Computed values

Compound & Space group & Case & Method & Result \\
\hline
Mn-Co-Ni compound Mn$_2$CoNi & Pmmm & +2% equibiaxial strain in (001) & DFT-PBEsol & density of electronic states g(E) within roughly 0.4 eV on either side of the Fermi level 1.300 states/eV per atom; highest spin magnetic moment among all atomic sites 2.179 Bohr magnetons; E(ε) − E(0) 12.16 meV/atom; mean in-plane stress (negative in compression) 8.934 GPa \\
ScNiBO$_4$ & Pmc2$_1$ & - & PBE+U & enthalpy of formation -2.80 eV per atom \\
AlGaHfMoO8 & Cm & - & DFT-PBEsol & volume 12.2 Å3/atom \\
Y$_3$In$_2$Al$_2$GaN$_8$ & Cm & under uniaxial strain of +2.4% in the [100] direction & AM05 & calculated direct band gap 1.350 eV \\
Ga$_7$AlP$_8$ (gallium aluminum phosphide) & P-4m2 & +2.4% equibiaxial strain in (001), other strain components zero & HSE06@PBE & calculated band gap 2.06 eV \\
ScYAlN$_3$ (scandium yttrium aluminum nitride) & P3m1 & - & MS2 & electron band mass 0.30 mₑ \\
WPtTe$_4$ (tungsten platinum telluride) & P-3m1 & - & DFT-PBEsol & enthalpy of formation -0.05 eV per atom \\
Sb$_4$S$_3$Se$_3$ & P2/m & - & DFT (LDA) & enthalpy of formation -0.25 eV per atom \\